First-principles data

RhCl(CO)₂ on Rh(211) with 7.5 preadsorbed CO per nm², 1.07 nm² surface supercell by rev-vdW-DF2 → nearest-neighbor distance from adsorbate Rh to surface Rh 2.62 Å, nearest surface Rh distance from adsorbate C 2.03 Å, nearest surface Rh distance from adsorbate Cl 2.37 Å, longest Rh–C bond in the adsorbed species 2.36 Å, longest C–O bond in the adsorbed species 1.17 Å, Rh–Cl bond distance in the adsorbate 2.43 Å